First-principles data

Within TM, the (0 1 0) facet of FeN2 (space group Pnnm) (d_slab = 11.4 Å) (remark: doubtful: it includes the strain energy of another functional's geometry) is found to have a surface energy σ of 1.84 J m⁻².